Computed values

Calculations on Y₃SnGe₃ (Cmcm, no. 63) with PBEsol yield a density of states within about 0.4 eV of the Fermi energy of 0.354 states/eV per atom and a ΔH_mix relative to Y₃Ge₄ (Cmcm) and Y₃Sn₄ (Cmcm) of -25.90 meV/atom.
With PBEsol, we obtain for RbCdBiBrCl5 (P1) an electron band mass of 1.01 m_e.
With DD-r2SCANH, we obtain for a neutral O interstitial in PbCd₃S₄ (Pm, no. 6) (calculated in a cell of 32 atoms) a theoretical largest gap near E_F of 1.250 eV and a theoretical E_gap (HOMO-LUMO) of 0.511 eV.
With r2SCAN, we obtain for the (11-20) surface of PbMn2O6 (P-31m) (9.8 Å film) (remark: not the ground state) a theoretical bandgap of 0.30 eV.